DFT results

r2SCAN+rVV10 predicts that tetragonal (P4mm) BaTiO3(001) sandwiched between short-circuited Fe(001) electrodes (16 cation planes thick, ending in TiO2 below and BaO above, bcc Fe strained to fit the film, abrupt single-domain model, polarized away from the top interface, at the interface that the polarization points toward) (remark: not checked against measurements) has a distance from the film's outermost cations to the electrode's first plane of 1.88 Å, a buckling of the electrode's first plane of 0.00 Å, a Bader charge of the nearer half of the electrode of 2.23 e/nm², a mean magnetic moment in the electrode's first plane of 2.92 μB, a mean Bader charge of the film's outermost O of -1.27 e and a greatest height of the film's O beyond its outermost cations of -0.05 Å.
r2SCAN+rVV10 gives a ferroelectric Pca2_1 Hf0.5Zr0.5O2(001) film sandwiched between Mo(110) electrodes under short-circuit conditions (8 cation planes thick, ordered alloy, bcc Mo strained to fit the film, single domain, polarization counted from cubic fluorite, with Sn in place of all the outermost cations at its top interface, polarized away from the top interface, at the interface that the polarization points toward) (remark: not checked against measurements; an interface reacted; the film reconstructed here) a distance from the film's outermost cations to the electrode's first plane of 2.61 Å, a buckling of the electrode's first plane of 0.29 Å, a Bader charge of the nearer half of the electrode of 0.55 e/nm², a mean Bader charge of the film's outermost O of -1.26 e and a greatest height of the film's O beyond its outermost cations of 1.08 Å.
r2SCAN+rVV10 gives a TaC/Hf0.5Zr0.5O2/TaC capacitor (polar Pca2_1 (001) film, (110) electrodes, short-circuited) (8 cation planes thick, ordered alloy, rock-salt TaC strained to fit the film, abrupt single-domain model, polarization counted from cubic fluorite, at the interface that the polarization points away from) (remark: not checked against measurements; the film reconstructed here) a distance from the film's outermost cations to the electrode's first plane of 2.52 Å, a buckling of the electrode's first plane of 0.36 Å, a Bader charge of the nearer half of the electrode of 2.17 e/nm², a mean Bader charge of the film's outermost O of -1.33 e and a greatest height of the film's O beyond its outermost cations of 1.24 Å.
r2SCAN+rVV10 gives a shorted capacitor of wurtzite Zn0.67Mg0.33O (0001) between Ti-ended TiB2(0001) electrodes (8 cation planes thick, ordered alloy with zigzag chains of the rarer cation, AlB2-type TiB2 strained to fit the film, single domain, at the interface that the polarization points away from) (remark: not checked against measurements; the electrode is strained by up to 7.3%; an interface reacted) a distance from the film's outermost cations to the electrode's first plane of 2.48 Å, a buckling of the electrode's first plane of 0.02 Å, a Bader charge of the nearer half of the electrode of 9.41 e/nm², a mean Bader charge of the film's outermost O of -1.44 e and a greatest height of the film's O beyond its outermost cations of 1.09 Å.
r2SCAN+rVV10 predicts that a shorted capacitor of wurtzite Al0.67Sc0.33N (0001) between Mo(110) electrodes (8 cation planes thick, ordered alloy with zigzag chains of the rarer cation, bcc Mo strained to fit the film, single domain, with In in place of all the outermost cations at its top interface, polarized toward the top interface, at the interface that the polarization points away from) (remark: not checked against measurements; an interface reacted) has a distance from the film's outermost cations to the electrode's first plane of 2.55 Å, a buckling of the electrode's first plane of 0.28 Å, a Bader charge of the nearer half of the electrode of 3.29 e/nm², a mean Bader charge of the film's outermost N of -2.02 e and a greatest height of the film's N beyond its outermost cations of 0.86 Å.
r2SCAN+rVV10 gives a RuAl/Hf0.5Zr0.5O2/RuAl capacitor (polar Pca2_1 (001) film, (110) electrodes, short-circuited) (8 cation planes thick, ordered alloy, CsCl-type RuAl strained to fit the film, abrupt single-domain model, polarization counted from cubic fluorite, with 1 O removed for each outermost cation at its top interface, polarized away from the top interface, at the interface that the polarization points away from) (remark: not checked against measurements) a distance from the film's outermost cations to the electrode's first plane of 2.46 Å, a buckling of the electrode's first plane of 0.28 Å and a Bader charge of the nearer half of the electrode of -4.49 e/nm².
r2SCAN+rVV10 gives a shorted capacitor of wurtzite Al0.67Sc0.33N (0001) between W(110) electrodes (8 cation planes thick, ordered alloy with zigzag chains of the rarer cation, bcc W strained to fit the film, abrupt single-domain model, with 1/3 N removed for each outermost cation at its top interface, polarized toward the top interface, at the interface that the polarization points toward) (remark: not checked against measurements) a distance from the film's outermost cations to the electrode's first plane of 2.49 Å, a buckling of the electrode's first plane of 0.36 Å, a Bader charge of the nearer half of the electrode of -4.59 e/nm², a mean Bader charge of the film's outermost N of -2.21 e and a greatest height of the film's N beyond its outermost cations of -0.50 Å.
r2SCAN+rVV10 predicts that a ferroelectric Pca2_1 ZrO2(001) film sandwiched between W(110) electrodes under short-circuit conditions (8 cation planes thick, bcc W strained to fit the film, abrupt single-domain model, polarization counted from cubic fluorite, with 1 O added for each outermost cation at its top interface, polarized toward the top interface, at the interface that the polarization points away from) (remark: not checked against measurements) has a distance from the film's outermost cations to the electrode's first plane of 2.78 Å, a buckling of the electrode's first plane of 0.23 Å, a Bader charge of the nearer half of the electrode of 3.06 e/nm², a mean Bader charge of the film's outermost O of -1.26 e and a greatest height of the film's O beyond its outermost cations of 1.38 Å.